Calculations on SnSiO4 (C2/m) (-1% biaxial strain in the (100) plane) with DFT-LDA (remark: doubtful) yield a direction-averaged hole mass m<sub>h</sub> (harmonic mean) of 2.472 m_0.

Calculations on ordered Hf<sub>0.25</sub>Zr<sub>0.75</sub>S<sub>2</sub> (C2/c) with GGA-PBE yield a direction-averaged hole mass m<sub>h</sub> (harmonic mean) of 0.332 m_0.